Computed values

With DFT (r2SCAN), we obtain for Cd2ZnSe3 [P3m1, #156] a bulk modulus B0 of 55 GPa.

With hybrid DFT (HSE06), we obtain for Mn4AgC2As [P-6m2, #187] (remark: doubtful) a bulk modulus B0 of 65 GPa.

With MACE-MPA-0 (machine-learned potential), we obtain for Pb6SnSSe6 [R3m, #160] a bulk modulus B0 of 45 GPa.

Calculations on Ti3Nb2Mo2 [C2/m] with DFT (PBEsol) yield a bulk modulus B0 of 169 GPa.